{"formula": "w-ZnO(0001) capacitor (Ni(111) electrodes, shorted, V = 0)", "case": "8 cation planes thick, fcc Ni strained to fit the film, abrupt single-domain model, planes counted from the interface that the polarization points away from", "xc": "r²SCAN+rVV10", "remark": "not checked against measurements", "mean cation Bader charge in cation plane 1 [e]": 1.25, "mean cation Bader charge in cation plane 2 [e]": 1.26, "mean cation Bader charge in cation plane 3 [e]": 1.27, "mean cation Bader charge in cation plane 4 [e]": 1.27, "mean cation Bader charge in cation plane 5 [e]": 1.27, "mean cation Bader charge in cation plane 6 [e]": 1.27}
{"formula": "rutile GeO2", "case": "Ge monovacancy neighboring a Nb-on-Ge substitution, in the lowest form on its migration path", "xc": "HSE06", "remark": "a rival form or path lies close; not checked against measurements", "lowest principal value of the elastic dipole (positive if it expands the crystal) (charge -3, Fermi level at the valence band top) [eV]": 12.4, "middle principal value of the elastic dipole (positive if it expands the crystal) (charge -3, Fermi level at the valence band top) [eV]": 23.7, "highest principal value of the elastic dipole (positive if it expands the crystal) (charge -3, Fermi level at the valence band top) [eV]": 26.3}